compound	symmetry	theory	result
B2CoO16S4	No. 14	r²SCAN+U	mh at 10° to [100] 25 mₑ; hole mass along the b-axis 34 mₑ
KSeTeY	No. 160	r²SCAN+rVV10	in-plane (ab) hole effective mass 0.45 mₑ; c-axis hole effective mass 3.1 mₑ